Simulation summary

LaRh2O6 in P-31m by r2SCAN meta-GGA => average net Bader charge per La atom 2.29 e, average net Bader charge per Rh atom 1.75 e, average net Bader charge per O atom -0.96 e
C₁₁H₁₄N₂O₅ in P2₁ by r²SCAN+rVV10 => Pugh's ductility index (B/G) 1.72, longitudinal acoustic velocity 3.70 km/s, transverse sound velocity 2.12 km/s, average sound speed v_avg 2.35 km/s, Debye temperature T_D 339 K, minimal lattice thermal conductivity (k_min) 1.0 W/(m·K)
Li₃UN₃ in Pm3̄m by r2SCAN meta-GGA => EFG asymmetry parameter η at the N site 0.00, abs(C_Q) for N 0.869 MHz, maximum nitrogen nuclear quadrupole resonance (NQR) frequency 0.652 MHz
YScIr₂ in Cmmm by r2SCAN meta-GGA => volume 18 Å3/atom
Cs₃Pa₂UAs₆ in C2/m by r²SCAN+rVV10 => effective mass of electrons 16.00 mₑ
Y₂Ag₃SbSe₆ in C2/m by r2SCAN meta-GGA => formation energy per atom -1.0 eV atom⁻¹
Ti₂Ag₃ in P4/nmm by r2SCAN meta-GGA => (ρλ)_max (worst transport axis) 57.2 ×10⁻¹⁶ Ω m²
Mg₃CuAl₃Ge₂ in P6̄2m by r2SCAN meta-GGA => elastic stiffness constant C11 146 GPa, elastic stiffness constant C12 49.5 GPa, elastic stiffness constant C13 37.9 GPa, elastic stiffness constant C33 150 GPa, elastic stiffness constant C44 39.4 GPa
Bi₆O₈F in R3̄ by r2SCAN meta-GGA => optical reflectivity R at 450 nm 15 %, optical reflectivity R at 550 nm 15 %, optical reflectivity R at 633 nm 11 %, optical reflectivity R at 650 nm 10 %
K₂Dy₄Cu₄S₉ in C2/m by r2SCAN meta-GGA (remark: 4f levels left out) => formation energy relative to the convex hull 2 meV/atom, density 5.26 g/cc
Cu₂ZrTe₂Se in C2/m by HSE06 hybrid DFT => calculated E_g (direct) 0.90 eV, calculated band-gap energy (incl. SOC) 0.59 eV, calculated E_g^dir (with SOC) 0.82 eV
hydrogen bromide phase III in Cmc2₁ by r²SCAN+rVV10 => 1s orbital population per H atom (occupied states) 0.6, occupied H 1s band center relative to the valence band maximum -4.70 eV, 4p orbital population per Br atom (occupied states) 5.2, occupied Br 4p band center relative to the valence band maximum -1.68 eV
La8GeP5 in I-4 by r²SCAN+rVV10 => formation energy per atom -1.5 eV atom⁻¹
LuPdSn in P-62m by r2SCAN meta-GGA => 5d orbital population per Lu atom (occupied states) 2.1, occupied Lu 5d band center relative to the Fermi level -2.71 eV, 4f orbital population per Lu atom (occupied states) 14, occupied Lu 4f band center relative to the Fermi level -5.26 eV, 4d orbital population per Pd atom (occupied states) 9.3, occupied Pd 4d band center relative to the Fermi level -3.66 eV
manganese(IV) carbonate in P2₁/c by r²SCAN+U => manganese site moment 2.70 Bohr magnetons
CoRh₂TeO₈ in Cmmm by r²SCAN+U => average Bader volume of Co 8.2 Å³, average Bader volume of Rh 11.0 Å³, average Bader volume of Te 8.9 Å³, average Bader volume of O 11.2 Å³